First-principles data

* Mg₃Ir₂Ag (space group P4/mmm): r2SCAN+rVV10 calculated energy band gap 0.00 eV
* Y₂CBr₂ (space group R-3m), isolated sheet, 1-layer: optB88-vdW electron effective mass m* 0.34 mₑ
* Ti8ZnSb2 (space group C2/m), (110) surface, 7.8 Å film: r2SCAN+rVV10 specific surface energy 1.97 J/m2
* Fr₂CdSe₂ (space group Ibam), neutral interstitial hydrogen atom, supercell size: 30 atoms: r2SCAN meta-GGA maximum atomic displacement in the host lattice 0.020 angstrom